Computed values

gaseous Hf(OB(OSiH3)2)(CH3)Cp2
functional: ωB97X-D3(BJ)
molecular dipole moment: 3.62 D

an isolated pair of neutral Ne and Al atoms, lowest electronic state found, positive if the Al end is positive
functional: scalar-relativistic r2SCAN
dipole at 0.1 Å internuclear separation: 2.35 D
dipole at 0.15 Å internuclear separation: -1.14 D
dipole at 0.2 Å internuclear separation: -1.33 D
dipole at 0.25 Å internuclear separation: -1.89 D
dipole at 0.3 Å internuclear separation: -2.44 D
dipole at 0.35 Å internuclear separation: -2.74 D

neutral Ru atom interacting with a neutral Sb atom in vacuum, lowest electronic state found, positive if the Sb end is positive
functional: scalar-relativistic r2SCAN
dipole at 1.4 Å internuclear separation: 1.48 D
dipole at 1.5 Å internuclear separation: 0.81 D
dipole at 1.6 Å internuclear separation: 0.18 D
dipole at 1.8 Å internuclear separation: -0.23 D
dipole at 2 Å internuclear separation: -0.47 D
dipole at 2.2 Å internuclear separation: -0.78 D

gaseous RhMe(CO)3, name: tricarbonyl(methyl)rhodium
functional: ωB97M-V without VV10//ωB97X-D3(BJ)
molecular dipole moment: 0.52 D

gaseous MoO(SiF(OSiH3)2)F3
functional: ωB97X-D3(BJ)
molecular dipole moment: 1.24 D

gaseous GeCl3(NEtMe)
functional: PBE0-D3(BJ)
dipole moment μ: 2.92 D
E(HOMO): -7.19 eV
calculated HOMO-LUMO energy gap: 5.68 eV
vibrational zero-point energy: 302.9 kJ/mol
S°_298: 457 J/(mol K)
harmonic IR peak position of the most intense band: 427 cm-1

gaseous NiCl2(NMe3), name: dichloro(trimethylamine)nickel
functional: ωB97M-V without VV10//ωB97X-D3(BJ)
molecular dipole moment: 6.02 D

gaseous RhCl
functional: PBE0-D3(BJ)
remark: spin-orbit coupling is treated only roughly
dipole moment μ: 5.04 D
E(HOMO): -6.71 eV
calculated HOMO-LUMO energy gap: 3.44 eV
vibrational zero-point energy: 2.1 kJ/mol
S°_298: 251 J/(mol K)
harmonic IR peak position of the most intense band: 357 cm-1